Calculated properties

PET-MAD-S 1.6 (machine-learned potential) run on K2SiF2Br2Cl2 (Fmmm) finished: highest zone-centre vibration of the computed cell = 875.4 cm⁻¹
PET-OMat-S (machine-learned potential) run on intermetallic Y4Cd4Al3Ga (Imm2) finished: highest zone-centre vibration of the computed cell = 275.8 cm⁻¹
SevenNet-0 (machine-learned potential) run on Zr4HF3 (I-42m) (remark: doubtful: it relaxed to a cell whose proportions differ from the given one's by over 8%) finished: highest zone-centre vibration of the computed cell = 1183 cm⁻¹, energy of mixing from ZrH and ZrF in the P42/mmc structure = 8.552 meV/atom
SOGGA run on CaCu2SiSe4 (I222) finished: highest zone-centre vibration of the computed cell = 411.9 cm⁻¹
PET-MAD-S 1.6 (machine-learned potential) run on Ag7Au2Cu6 (R3) finished: highest zone-centre vibration of the computed cell = 217.8 cm⁻¹, energy of mixing from Au3Cu2 and Ag3Cu2 in the P-3m1 structure = -14.45 meV/atom
PET-OMat-S (machine-learned potential) run on gold indium tin antimonide Au4In2SnSb (Pmm2) finished: highest zone-centre vibration of the computed cell = 124.7 cm⁻¹
SevenNet-l3i5 (machine-learned potential) run on U4N4I3Cl (I4mm) finished: highest zone-centre vibration of the computed cell = 572.9 cm⁻¹
SevenNet-0 (machine-learned potential) run on hafnium titanium vanadium oxide Hf2TiVO8 (Imm2) finished: highest zone-centre vibration of the computed cell = 747.5 cm⁻¹